Computed values

BEEF-vdW on rev-vdW-DF2 geometries predicts that an ordered monolayer of the amine C6H7N (R-NH2 → RNH2*, R = phenyl) on bare (0001)-oriented α-Al₂O₃ substrate (remark: this kind of calculation missed its lab check) has a packing density with the lowest energy per molecule (out of 2.56, 3.41 and 5.11) of 3.41 molecules/nm².
r2SCAN+rVV10 on rev-vdW-DF2 geometries predicts that an ordered monolayer of the sulfonic acid C12H26O3S (R-SO3H → RSO3* + ½ H2, R = dodecyl) on bare Cu(100) substrate (remark: this kind of calculation missed its lab check) has a packing density with the lowest energy per molecule (out of 3.94, 4.51 and 5.26) of 4.51 molecules/nm².
r2SCAN+rVV10 on rev-vdW-DF2 geometries predicts that an ordered monolayer of the thiol C6H6S (R-SH → RS* + ½ H2, R = phenyl) on bare Ag(111) substrate (remark: this kind of calculation missed its lab check; without the metal adatoms that real thiolates bind) has a packing density with the lowest energy per molecule (out of 3.47, 3.97 and 4.63) of 3.47 molecules/nm².
rev-vdW-DF2 predicts that an ordered monolayer of the alkene C8H8 (Si-H* + R-CH=CH2 → Si-CH2CH2R*, R = phenyl) on Si(111), with one H on each top Si atom (remark: this kind of calculation missed its lab check) has a packing density with the lowest energy per molecule (out of 3.13, 3.91 and 5.21) of 3.91 molecules/nm².
r2SCAN+rVV10 on rev-vdW-DF2 geometries predicts that an ordered monolayer of the carboxylic acid C12H24O3 (R-COOH → RCOO* + H*, R = 11-hydroxyundecyl, H* on a surface anion) on bare (1̄11) surface of the monoclinic polymorph of HfO₂ (remark: this kind of calculation missed its lab check) has a packing density with the lowest energy per molecule (out of 2.29 and 4.58) of 2.29 molecules/nm².
optB88-vdW on rev-vdW-DF2 geometries predicts that an ordered monolayer of the thiol C8H18S (R-SH → RS* + ½ H2, R = octyl) on bare Pt(111) substrate (remark: this kind of calculation missed its lab check) has a packing density with the lowest energy per molecule (out of 3.75, 4.28 and 5) of 3.75 molecules/nm².
rev-vdW-DF2 predicts that an ordered monolayer of the thiol C12H10S (R-SH → RS* + H*, R = biphenyl-4-yl, H* on a surface anion) on bare (001) surface of the monoclinic polymorph of WO₃ (remark: this kind of calculation missed its lab check; at one density or more, protons moved, so the layer isn't quite the equation's product) has a packing density with the lowest energy per molecule (out of 1.84 and 3.69) of 3.69 molecules/nm².
BEEF-vdW on rev-vdW-DF2 geometries predicts that an ordered monolayer of the sulfonic acid C12H26O3S (R-SO3H → RSO3* + H*, R = dodecyl, H* on a surface anion) on bare Cu2O(111) (remark: this kind of calculation missed its lab check; a non-stoichiometric surface may be more stable; at one density or more, not every molecule is bonded to the surface; at one density or more, protons moved, so the layer isn't quite the equation's product; at one density or more, includes a rearrangement of the surface) has a packing density with the lowest energy per molecule (out of 3.23 and 4.84) of 3.23 molecules/nm².
optB88-vdW on rev-vdW-DF2 geometries gives an ordered monolayer of the thiol C11H24S (R-SH → RS* + ½ H2, R = undecyl) on bare (100) surface of TiN (remark: this kind of calculation missed its lab check) a packing density with the lowest energy per molecule (out of 3.2, 3.74 and 4.48) of 4.48 molecules/nm².
rev-vdW-DF2 gives an ordered monolayer of the phosphonic acid C4H11O3P (R-PO(OH)2 → RPO3H* + ½ H2, R = butyl) on bare Mo(110) substrate (remark: this kind of calculation missed its lab check) a packing density with the lowest energy per molecule (out of 3.58, 4.09 and 4.77) of 4.77 molecules/nm².
r2SCAN+rVV10 on rev-vdW-DF2 geometries predicts that an ordered monolayer of the carboxylic acid C5H10O2 (R-COOH → RCOO* + H*, R = butyl, H* on a surface anion) on anatase-type TiO₂ with a clean exposed (101) plane (remark: this kind of calculation missed its lab check; at one density or more, protons moved, so the layer isn't quite the equation's product) has a packing density with the lowest energy per molecule (out of 2.58, 3.45 and 5.17) of 2.58 molecules/nm².
BEEF-vdW on rev-vdW-DF2 geometries predicts that an ordered monolayer of the thiol C8H18S (R-SH → RS* + H*, R = octyl, H* on a surface anion) on bare (1̄11) surface of the monoclinic polymorph of ZrO₂ (remark: this kind of calculation missed its lab check; at one density or more, protons moved, so the layer isn't quite the equation's product) has a packing density with the lowest energy per molecule (out of 2.25 and 4.51) of 2.25 molecules/nm².